Calculated properties

Task: estimate the r²SCAN result for dissolved In in ZrSi2 (space group Cmcm) (rich limits set by the pure elements or spontaneous vacancies, ignoring other compounds) (remark: this method missed its lab check).
Answer: activation energy for Si-vacancy-mediated diffusion at equilibrium under Zr-rich conditions, referenced to the most stable site 1.22 eV and equilibrium activation energy Q for diffusion via Si vacancies in the Si-rich limit, measured from its lowest-energy site 2.01 eV

Q: What does LDA on r2SCAN+rVV10 geometries give for FE Hf0.5Zr0.5O2 (orthorhombic, Pca21, (001) orientation) contacted on both sides by TaC(001) electrodes shorted together (single-domain ordered-alloy slab with 8 cation planes, rock-salt-structured TaC strained to match it, abrupt contacts, P = 0 for cubic fluorite) (remark: the same calculation in HSE06 missed its lab check; the electrode is strained by up to 5.3%)?
A: The electron barrier height for polarization directed away from the interface is 2.50 eV, the EC − EF at the interface that the polarisation points towards is 1.04 eV, the Schottky barrier for holes ΦBp (P away from the contact) is 1.51 eV and the hole SBH at the interface on the head side of the polarization vector is 2.96 eV.

Task: estimate the HSE06 on r2SCAN geometries result for a Zn atom (bonded to 4 O at 1.91 to 2.12 Å) in non-crystalline In–Ga–Zn oxide with [In]:[Ga]:[Zn] = 1:2:1 (pristine, quenched model 5) (remark: such values missed their lab check; a learned potential made the glass; the sign means little, as η is near 1).
Answer: C_Q (e²qQ/h) of ⁶⁷Zn 20.6 MHz

Q: What does r2SCAN + Landauer transport give for P at the Σ11 (113)[1-10] symmetric tilt grain boundary in bcc Mo (substituting for Mo, 3.04 solute atoms per nm²) (remark: this method missed its lab check on pure metals' clean boundaries; may not be converged)?
A: The impurity-induced excess boundary resistance (resistance × area) is 0.259 fΩ m², the resistance–area product (RA) is 1.12 fΩ m², the ⟨R⟩, average electron reflection probability is 57.7 % and the area-normalised Landauer conductance, G/A is 0.5165 ×10¹⁵ S/m².

Q: What does r2SCAN+rVV10 give for a ferroelectric o-phase (Pca21) Hf0.5Zr0.5O2 (001) layer between two grounded Ti-terminated TiN (111) contacts (8 cation planes thick, ordered alloy, rock-salt TiN strained to fit the film, abrupt single-domain model, polarization counted from cubic fluorite, polarized from bottom to top, with one added H atom between cation planes 1 and 2 from the bottom, one per 79 Å², neutral cell, planes counted from the interface that the polarization points away from) (remark: not checked against measurements; the defect may be spread over several sites; the film became distorted at an interface)?
A: The mean QTAIM charge of the cations in cation plane 1 is 2.24 e, the mean QTAIM charge of the cations in cation plane 2 is 2.66 e, the mean QTAIM charge of the cations in cation plane 3 is 2.67 e, the mean QTAIM charge of the cations in cation plane 4 is 2.67 e, the mean QTAIM charge of the cations in cation plane 5 is 2.67 e and the mean QTAIM charge of the cations in cation plane 6 is 2.64 e.

Task: estimate the RPBE//r2SCAN+rVV10 result for the reaction SiH4(g) → SiH3* + H* (dissociative adsorption; SiH3 goes to the Sb atom and H to the In atom) at two bonded surface atoms (bare In and bare Sb) on clean InSb(110) (1.80 nm² cell) (remark: not checked against measurements).
Answer: adsorption energy before reaction (negative if bound) 0.11 eV, ΔE_rxn from the separated reactants to the product 1.25 eV and energy of the product at the best site found, relative to the separated reactants 0.35 eV

Q: What does HSE06 give for a near-interface Si dangling bond backed by three O, SiO2 on Si0.5Ge0.5(001) strained to Si (3.6 Å into the amorphous SiO2 from interface 2, total charge 0, reaction: Si-H + NH3 → Si-NH2 + H2) (remark: one path at one site in one model; an end point may not be fully relaxed; the reactants have a lower arrangement; the products have a lower arrangement; not checked against measurements)?
A: The energy difference between final and initial states, E_f − Ei is -0.24 eV.

Q: What does ωB97M-V/SMD//B3LYP-D4 give for the oxidation of the Cd–Te bond in the CdTe cluster model Cd(OH)(H2O)2-TeH by H2O2 in aqueous solution (3 further explicit waters, etchant at 1 mol/L, a second alternative to the lowest path found, multistep oxidation) (remark: this method missed its lab check; rough, as a constrained structure stands in for a saddle; probably too high, as this functional overestimates saddles with a long O-O bond; the metal has fewer neighbors than in many solids, so may react far more easily than its film; the metal may hold too few waters; ωB97M-V's barriers on metals are below measured ones)?
A: The Gibbs energy of activation at 25 °C taken as the largest increase from the reactants or any preceding minimum is 108.3 kJ/mol.

Task: estimate the r²SCAN result for the O interstitial near the Al2O3/4H-SiC(0001) interface (5.2 Å deep in amorphous Al2O3, counted from interface 2 (C face (000-1) of 4H-SiC), coordinated by 2 Al at charge 0, by 3 Al at charge -2) (remark: one site in one model; one charge is only metastable; its depth differs with its charge; the same calculation in HSE06 missed its lab check).
Answer: -1/-2 CTL referenced to the 4H-SiC VBM -0.67 eV

Q: What does r²SCAN give for an O atom (bonded to 1 In and 3 Ga; 3.46 Å from the defect) at an O vacancy (charge +2; the missing O was bonded to 1 In and 2 Ga; nearest metals Ga at 2.6 Å, In at 2.6 Å, Ga at 2.8 Å, Ga at 3.0 Å and Ga at 3.2 Å) in non-crystalline In–Ga–Zn oxide with [In]:[Ga]:[Zn] = 1:4:1 (remark: not checked against measurements; a learned potential made the glass; without the cell's charged background, about 0.2 eV higher per unit of positive charge; with the core hole its sign may differ)?
A: The initial-state O 1s core-level binding energy shift relative to the O average in the defect-free film is 1.07 eV and the ΔEB(O 1s, initial state) with respect to the same site in the defect-free cell is 0.57 eV.

Q: What does r2SCAN+rVV10//rev-vdW-DF2 give for the Langmuir–Hinshelwood step Ni(CH2CHCH2)* + H* → Ni* + CH3CHCH2* on Al-terminated NiAl(100) (remark: the same calculation in rev-vdW-DF2 missed its lab check; a lower minimum lies just before the saddle)?
A: The activation barrier from reactants adsorbed at infinite separation is 1.57 eV.

Q: What does PBEsol on HSE06 geometries give for Ga on Al's site next to Si on Al's site in α-Al2O3 (space group R-3c) (charge 0, spin 1/2, about C3 symmetry, nucleus: O with 1 Si at 1.81 Å and 2 Al at 1.83 to 1.88 Å, 2.36 Å from the atom with the most spin, mean of 3 alike) (remark: this charge is never the stable one)?
A: The isotropic hyperfine interaction with the oxygen-17 nucleus is -45.9 MHz, the uniaxial hyperfine constant b of the oxygen-17 nucleus (A∥ = a + 2b) is -4.76 MHz, the ¹⁷O NQCC is 3.39 MHz and the net spin within the atom's Voronoi cell is 0.038 electrons.